Computed values

With HSE06, we obtain for Cd₅Hg₂STe₆ (Cm) (+1.2% biaxial strain in the (001) plane) a volume of 34.1 Å³/atom.
With HISS, we obtain for ScNi4Zn (F-43m) (-0.75% biaxial strain in the (001) plane) a volume of 12.3 Å³/atom.
With PET-OMat-S (machine-learned potential), we obtain for HfTaGe (P4/nmm) a volume of 18.5 Å³/atom.
Calculations on HfO₄Sn (Cc) with PET-OMAD-S (machine-learned potential) yield a volume of 28.9 Å³/atom.
Calculations on AgAl₂S₄ (P-42m) (+0.5% biaxial strain in the (001) plane) with PBEsol yield a volume of 21.4 Å³/atom.
With r2SCAN+rVV10, we obtain for PdHgCu3 (C2/c) a volume of 13.7 Å³/atom.
With r2SCAN, we obtain for Ga₃Pt₄Sr₂Ti (P-4m2) a volume of 19.7 Å³/atom.
Calculations on Al₄MnRu₅ (P4/mmm) with MACE-MPA-0 (machine-learned potential) yield a volume of 13.5 Å³/atom.